With DFT-r2SCAN, we obtain for tetragonal MnFeCo2 in P4/mmm (remark: doubtful: it includes the strain energy of another functional's geometry) an energy relative to the composition-weighted average of MnFe3 and MnCo3 in their P4/mmm forms of -194.4 meV/atom.